DFT results

We ran r2SCAN+rVV10 on a Cl atom (bonded to B, and to Si of the surface; one of 2 alike) of intact adsorbed BCl3 on bare β-Si3N4 (10-10) surface (areal coverage of 0.76 per square nanometer) (remark: at best metastable, as a reacted form is lower; a bond of the surface opens) and found that its bond length Cl-B is 2.03 Å, its bond length Cl-Si (to the surface) is 2.20 Å and its height above the adsorbate-free surface's top heavy atom is 2.5 Å.